Calculated properties

When the (001) surface plane of ZrGe$_2$ (space group Cmcm) (terminated by half a plane of ZrGe$_2$ over ZrGe$_2$) is calculated with r2SCAN, the surface energy σ is 1.26 J m⁻².

We ran r2SCAN on the (110) surface plane of BiNbO$_4$ (space group Cmc2$_1$) (terminated by O over Bi, O and O) and found that its surface energy σ is 0.70 J m⁻².

When the (110) surface of Co3GaAl2 (space group P4/mmm) (ending in Co3GaAl2 over Co3GaAl2) is calculated with r2SCAN, the surface energy σ is 2.05 J m⁻².

We ran r2SCAN+rVV10 on the (113) surface plane of In$_2$SnBi$_2$ (space group C2/m) (terminated by In (out of InBi) over Bi (out of InBi) and In) and found that its surface energy σ is 0.49 J m⁻².

We ran r2SCAN on the (001) surface plane of Sc$_3$Se (space group Cmcm) (terminated by half a plane of ScSe over Sc) and found that its surface energy σ is 1.17 J m⁻².

When the (10-10) surface plane of Ta$_2$AlC MAX phase (terminated by half a plane of C over Ta$_2$Al) is calculated with r2SCAN, the surface energy σ is 2.87 J m⁻².

When the (112) surface plane of SrRh$_2$F$_{11}$ (space group I4/mcm) (terminated by F over 2 F, 2 F and Rh) is calculated with r2SCAN, the surface energy σ is 0.21 J m⁻².

When the (110) surface plane of Na$_2$CuAs (space group Cmcm) (terminated by Na over As) is calculated with r2SCAN, the surface energy σ is 0.49 J m⁻².

We ran r2SCAN on the (111) surface of LaPdSiN (space group P4/nmm) (ending in Si over LaN) and found that its surface energy σ is 1.13 J m⁻².

We ran r2SCAN+rVV10 on the (110) surface plane of inverse perovskite Sr$_3$SnO (terminated by half a plane of Sr over SrSnO) and found that its surface energy σ is 0.85 J m⁻².

When the (20-1) surface plane of AgMo$_6$Te$_6$ (space group C2/m) (terminated by Te over Te and Mo) is calculated with r2SCAN+rVV10, the surface energy σ is 0.19 J m⁻².

We ran r2SCAN on the (0001) surface plane of Ti$_5$C$_4$O (space group R-3m) (terminated by half a plane of O over Ti) and found that its surface energy σ is 1.57 J m⁻².

We ran r2SCAN on the (10-12) surface plane of BaSrPd$_2$P$_2$ (space group P-3m1) (terminated by P over Pd) and found that its surface energy σ is 0.78 J m⁻².

When the (110) surface plane of ullmannite-type BiIrSe (terminated by Bi over BiIrSe) is calculated with r2SCAN, the surface energy σ is 1.26 J m⁻².

When the (101) surface plane of Eu$_3$Bi$_2$S$_4$F$_4$ (space group I4/mmm) (terminated by F over Eu and S) is calculated with r2SCAN+rVV10, the surface energy σ is 0.65 J m⁻².

We ran r2SCAN+rVV10 on the (0001) surface of Sr2CaBi2 (space group P-3m1) (ending in Sr over Bi) and found that its surface energy σ is 0.45 J m⁻².

We ran r2SCAN on the (10-11) surface plane of C14 Laves phase TaCo$_2$ (terminated by half a plane of Co over 2 Co) and found that its surface energy σ is 2.89 J m⁻².

We ran r2SCAN on the (110) surface plane of Ti$_5$VC$_3$ (space group C2/m) (terminated by Ti over Ti and 2 C) and found that its surface energy σ is 2.76 J m⁻².

When the (11-1) surface of Ba2Pd(PO4)2 (space group C2/m) (ending in O over P, O, O, O and Ba) is calculated with r2SCAN, the surface energy σ is 0.79 J m⁻².

We ran r2SCAN on the (100) surface of Mg2Ti3O8 (space group C2/m) (ending in Mg over 4 O) and found that its surface energy σ is 0.87 J m⁻².

We ran r2SCAN on the (0001) surface plane of CaAl$_2$Ge$_2$ (space group P-3m1) (terminated by Al over Ge) and found that its surface energy σ is 0.85 J m⁻².

We ran r2SCAN+U on the (100) surface plane of MgMo$_2$O$_5$ (space group Cmcm) (terminated by MgMo$_2$O$_5$ over MgMo$_2$O$_5$) and found that its surface energy σ is 0.89 J m⁻².

When the (110) surface plane of VO$_2$(R) (terminated by O over V$_2$O$_2$) is calculated with r2SCAN, the surface energy σ is 0.33 J m⁻².

When the (10-11) surface plane of ordered Ga$_{0.5}$Al$_{1.5}$O$_3$ (space group R-3) (terminated by GaO over O) is calculated with r2SCAN, the surface energy σ is 2.14 J m⁻².